DFT results

Compound, Space group, Case, Functional, Remark, Result
amorphous indium gallium zinc oxide with an atomic ratio of In:Ga:Zn = 2:1:1, -, "O atom (bonded to 1 In and 2 Ga; 2.64 Å from the defect) at interstitial H (charge -1; as a hydroxyl; nearest metals Ga at 2.5 Å, Ga at 2.6 Å, In at 2.7 Å, In at 2.7 Å and In at 2.8 Å)", r2SCAN, "not checked against measurements; a learned potential made the glass; metals trap two of the electrons, and in HSE06 such forms are almost never as stable as charge +1; includes a lasting rearrangement of the glass; without the cell's charged background, about 0.2 eV higher per unit of positive charge; with the core hole its sign may differ", initial-state O 1s binding-energy shift (relative to its element's mean in the defect-free film) -0.16 eV; initial-state O 1s binding-energy shift (relative to the same atom without the defect) -0.15 eV
"hydroxylated monoclinic HfO₂(1̄11) surface (2.3 terminal OH/nm², 2.3 bridging OH/nm²)", -, "O atom (bonded to C, and to Hf of the surface) of intact adsorbed acetic acid, areal coverage of 0.76 per square nanometer", r2SCAN+rVV10, "at best metastable, as a reacted form is lower", bond length O-C 1.25 Å; bond length O-Hf (to the surface) 2.18 Å; height above the adsorbate-free surface's top heavy atom 0.4 Å
amorphous indium gallium zinc oxide with an atomic ratio of In:Ga:Zn = 5:1:3, -, "In atom (bonded to 6 O; to 5 O without the defect; 3.31 Å from the defect) at interstitial H (charge -1; as H on metal; nearest metals In at 1.8 Å, In at 2.1 Å, Zn at 2.3 Å, In at 3.2 Å and In at 3.3 Å)", r2SCAN, "not checked against measurements; a learned potential made the glass; usually not the lowest form at this charge; includes a lasting rearrangement of the glass; without the cell's charged background, about 0.2 eV higher per unit of positive charge; with the core hole its sign may differ", initial-state In 1s binding-energy shift (relative to its element's mean in the defect-free film) 0.03 eV; initial-state In 1s binding-energy shift (relative to the same atom without the defect) -0.02 eV
OH-terminated amorphous Al₂O₃ (7.2 OH nm⁻²), -, "HfCl4 adsorbed on a full inhibitor layer of butylphosphonic acid (bound by BuPO3H2 + OH* → PC4H10O3* + H2O; 5.4 per nm²), less one molecule per cell,, in-plane cell area 1.11 nm²", ωB97M-V//r2SCAN+rVV10, not checked against measurements; it binds more strongly between the inhibitors; one patch of a glass that a learned potential made; the reference layer relaxed to a lower form; the slab has a lower form, molecular adsorption energy (negative if bound) -0.97 eV
amorphous indium gallium zinc oxide with an atomic ratio of In:Ga:Zn = 1:2:1, -, "O atom (bonded to 2 Ga and 2 Zn; 2.39 Å from the defect) at an O vacancy holding one H (charge +1; as H on metal; the missing O was bonded to 1 In, 1 Ga and 1 Zn; nearest metals Ga at 1.8 Å, In at 2.1 Å, Zn at 2.5 Å, Ga at 2.8 Å and Zn at 3.4 Å)", r2SCAN, such values missed their lab check; a learned potential made the glass, quadrupole coupling C_Q of ¹⁷O -3.19 MHz; field-gradient asymmetry η 0.35
helium–osmium neutral-atom pair in isolation, -, "lowest-energy state found, classical scattering from the repulsive branch, as a function of c.m. collision energy", scalar-relativistic CCSD(T), not checked against measurements, momentum-transfer cross section (at 100 eV) 1.68 Å²; momentum-transfer cross section (at 300 eV) 0.903 Å²; momentum-transfer cross section (at 1000 eV) 0.394 Å²; momentum-transfer cross section (at 3000 eV) 0.159 Å²
"GaN (wurtzite), Zn content 8.33% and Nb content 4.17% of cation sites", -, "cell and ions relaxed to zero stress, single Ga₄₂Zn₄Nb₂N₄₈ SQS cell", r2SCAN+rVV10, -, mean Born effective charge of Ga (perpendicular to c) 2.68 e; mean Born effective charge of Ga (along c) 2.81 e; mean Born effective charge of Zn (perpendicular to c) 1.90 e; mean Born effective charge of Zn (along c) 1.99 e; mean Born effective charge of Nb (perpendicular to c) 3.84 e; mean Born effective charge of Nb (along c) 4.42 e
"Si:Sn (Fd-3m, [Sn] = 2.3×10²⁰ cm⁻³, 0.463% of Si sites)", -, "regularly spaced neutral dopants, constrained to the pristine r2SCAN cell, no SO coupling", TASK on r2SCAN geometries, not checked against measurements, shift of the valence band edge on doping (aligned at the host's cores) 0.011 eV; spectral weight kept by the valence band edge 99 %; share of the valence band edge on Sn 1.4 %; shift of the conduction band edge on doping (aligned at the host's cores) 0.000 eV; spectral weight kept by the conduction band edge 100 %; share of the conduction band edge on Sn 0.7 %
Langmuir–Hinshelwood step Ta(CH₃)* + H* → Ta* + CH₄* on Al-terminated Al₃Ta(110), -, -, RPBE//rev-vdW-DF2, this method puts whole depositions too far uphill, reaction energy (each species adsorbed separately) -0.25 eV
Si–N bond cleavage by aqueous OH⁻ in the silicon nitride cluster model Si(NH₂)₃-NHSiH₃, -, "microsolvated by 3 extra waters, 1 mol/L etchant, associative route", ωB97M-V/SMD//B3LYP-D4, this method missed its lab check, electronic energy of the product complex relative to the separated reactants -86.5 kJ/mol
zinc-blende gallium(III) antimonide, "F4̄3m, #216", point defect Sn_Ga, DD-RSH-CAM + a hydrogenic model with r2SCAN's band mass, "an unsure finite-size correction; spin-orbit coupling matters here, and is left out; this method missed its lab check", transition level above valence band (+1/0) 1.01 eV; transition level below conduction band (+1/0) 0.00 eV
the aqueous cleavage of the Si-O bond of Si((CH2)3NH2)(OH)2-OSiH3 (a cluster model of a low-k film or a silane's monolayer) by HF with H3O⁺, -, "3 further explicit waters, etchant at 1 mol/L, its parts already together, associative path", ωB97M-V/SMD//B3LYP-D4, this method missed its lab check, "Gibbs energy of the reactant complex relative to the separated reactants (25 °C) -44.9 kJ/mol; Gibbs energy of the first transition state relative to the separated reactants (Si-F forms, 25 °C) -1.0 kJ/mol; Gibbs energy of the first intermediate relative to the separated reactants (adduct, 25 °C) -11.1 kJ/mol; Gibbs energy of the second intermediate relative to the separated reactants (adduct, 25 °C) -29.4 kJ/mol; Gibbs energy of the third transition state relative to the separated reactants (Si-O breaks, 25 °C) -23.4 kJ/mol; Gibbs energy of the product complex relative to the separated reactants (25 °C) -51.3 kJ/mol"